First-principles data

a search for surface states (r2SCAN+rVV10) run on ordered Cd₀.₅Zn₀.₅BeTe₂ (Pc, monoclinic) (remark: may differ on a face or cut of like energy) finished: theoretical total in-gap energy width of surface states = 0.03 eV, theoretical in-gap extent of occupied surface states above the bulk VBM = 0.00 eV, theoretical extent of unoccupied surface states into the band gap = 0.03 eV
a search for surface states (r2SCAN) run on ordered BeSe₀.₇₅S₀.₂₅ (Pmn2₁, orthorhombic) (remark: may differ on a face or cut of like energy) finished: theoretical total in-gap energy width of surface states = 0.25 eV, theoretical in-gap extent of occupied surface states above the bulk VBM = 0.00 eV, theoretical extent of unoccupied surface states into the band gap = 0.25 eV
a search for surface states (r2SCAN) run on chalcopyrite CuBSe₂ (I4̄2d, tetragonal) finished: theoretical total in-gap energy width of surface states = 0.57 eV, theoretical in-gap extent of occupied surface states above the bulk VBM = 0.00 eV, theoretical extent of unoccupied surface states into the band gap = 0.57 eV
a search for surface states (r2SCAN+rVV10) run on AgCuMgSiTe₄ (I4̄, tetragonal) (remark: a learned potential puts a cut that couldn't be used 0.11 J/m² lower) finished: theoretical total in-gap energy width of surface states = 0.00 eV, theoretical in-gap extent of occupied surface states above the bulk VBM = 0.00 eV, theoretical extent of unoccupied surface states into the band gap = 0.00 eV